Computed values

formula  space group  observed  theory  result
CsSn  I41/acd  -  r2SCAN  effective mass of holes in the a–b plane 1.2 m_0; hole effective mass along c 0.84 m_0
RbCuUTe3  Cmcm  -  r2SCAN+rVV10  volume per atom 32.9 Å³/atom
Y6Cu2Au  Immm  -  r2SCAN  R(450 nm) 55 %; R(550 nm) 55 %; R(633 nm) 60 %; R(650 nm) 61 %
triclinic C16H13BrN4O4S  P-1, no. 2  -  r2SCAN+rVV10  N 2p PDOS per atom integrated over occupied states 3.0; centre of gravity of the occupied N 2p states with respect to the top of the valence band -5.02 eV; S 3p PDOS per atom integrated over occupied states 1.5; centre of gravity of the occupied S 3p states with respect to the top of the valence band -7.47 eV; Br 4p PDOS per atom integrated over occupied states 5.0; centre of gravity of the occupied Br 4p states with respect to the top of the valence band -2.56 eV
Cr(SO4)2  C2/m  -  r2SCAN+U+rVV10  d ln M/d ln V 0.13; hydrostatic bulk modulus 17.9 GPa
monoclinic C8H12CaN2O8  P21/c, no. 14  -  r2SCAN+rVV10  unsigned quadrupole coupling constant (QCC) of N 4.05 MHz; highest ν_NQR(N) 3.13 MHz
cubic Y2(CO3)3  I213, no. 199  -  r2SCAN  mean Bader basin volume V_Bader of Y 12.5 Å^3; mean Bader basin volume V_Bader of C 3.3 Å^3; mean Bader basin volume V_Bader of O 15.3 Å^3
monoclinic CeCoCr2O8  Cm, no. 8  -  HSE06  largest sphere-integrated Co moment magnitude 2.54 μB; largest sphere-integrated Ce moment magnitude 0.93 μB; largest sphere-integrated Cr moment magnitude 0.72 μB
monoclinic Sr3In4Al2  C2/m, no. 12  -  r2SCAN  worst-axis ρ0λ 62.1 ×10⁻¹⁶ Ω m²
tetragonal CaPt2GaGe  P4/nmm, no. 129  -  r2SCAN  worst-axis ρ0λ 34.2 ×10⁻¹⁶ Ω m²
Y2MgPt3Si4  P-4m2  -  r2SCAN  unscreened intraband plasma energy 4.79 eV; smallest principal Drude plasma energy ħω_p 3.07 eV; lowest plasmon frequency 17.46 eV; solar absorptance of an opaque sample 45 %; luminous transmittance of a 10 nm thick film 35 %; width of the hyperbolic frequency range 0.00 eV
monoclinic Li2MnNpS4  P2/m, no. 10  -  r2SCAN  electron DOS effective mass 14 m_0; conduction-band effective DOS at 300 K 1.2e+21 per cm³; separation between the lowest conduction band and the next one of the same spin 0.01 eV; hole effective mass 1.4 m_0; density of states effective mass of holes 2.7 m_0; effective density of states in the valence band at 300 K 1.1e+20 per cm³
tetragonal Fr3MnF6  I4/mmm, no. 139  -  r2SCAN+U shifted to the HSE06 gap  n(0) 1.56; ε_inf 2.44; RI at 589 nm 1.57; Δn(λ → ∞) 0.039; Δn(589 nm) 0.043; constringence 63
orthorhombic TaPdP2  Pnma, no. 62  -  r2SCAN  average partial charge on tantalum by Bader partitioning 1.58 e; average partial charge on palladium by Bader partitioning -0.13 e; average partial charge on phosphorus by Bader partitioning -0.72 e
orthorhombic LiAlP4O12  Pbcn, no. 60  -  r2SCAN  electric field gradient Vzz at Li -0.182 ×10²¹ V/m²; Li quadrupolar asymmetry parameter ηQ 0.86; unsigned quadrupole coupling constant (QCC) of Li 0.176 MHz; highest ν_NQR(Li) 0.098 MHz; electric field gradient Vzz at Al 0.58 ×10²¹ V/m²; Al quadrupolar asymmetry parameter ηQ 0.47
ZnZrF6  R-3  -  r2SCAN  splitting of the top two valence bands 0.00 eV
tetragonal LiAm5Se8  I-4, no. 82  -  r2SCAN  ΔHf -1.76 eV atom⁻¹
ZnTiO3  Cmc21  ZnTiO3 (R-3): band gap 3.1 eV  r2SCAN + SOC  Eg (r2SCAN+SOC) 2.78 eV
monoclinic C10H6Cl4O2P2  P21, no. 4  -  r2SCAN+rVV10  O 2p PDOS per atom integrated over occupied states 4.9; centre of gravity of the occupied O 2p states with respect to the top of the valence band -2.86 eV; Cl 3p PDOS per atom integrated over occupied states 5.2; centre of gravity of the occupied Cl 3p states with respect to the top of the valence band -3.09 eV
monoclinic ordered RhGe0.25Si0.75  Pm, no. 6  -  r2SCAN  real part of the dielectric function at 633 nm 19; optical dielectric constant (imaginary part, 633 nm) 12
monoclinic RbCmP4O12  C2/c, no. 15  -  r2SCAN  mean Bader basin volume V_Bader of Rb 26.8 Å^3; Bader basin volume averaged over Cm sites 16.6 Å^3; mean Bader basin volume V_Bader of P 2.9 Å^3; mean Bader basin volume V_Bader of O 16.2 Å^3
tetragonal Sc4ZrIn5  P4/mmm, no. 123  -  r2SCAN  Sc 3d PDOS per atom integrated over occupied states 1.9; barycentre of the filled part of the Sc 3d band referenced to the Fermi energy -1.42 eV; Zr 4d PDOS per atom integrated over occupied states 3.2; barycentre of the filled part of the Zr 4d band referenced to the Fermi energy -1.56 eV; In 5s PDOS per atom integrated over occupied states 1.1; barycentre of the filled part of the In 5s band referenced to the Fermi energy -5.97 eV
tetragonal LaRhGa2Al4  P4/mmm, no. 123  -  r2SCAN  absorptive part of the interband relative permittivity at 3 eV 15; absorptive part of the interband relative permittivity at 5 eV 8.5
orthorhombic NiIr3Ga3  Cmmm, no. 65  -  r2SCAN  magnetization M 0.11 μB per atom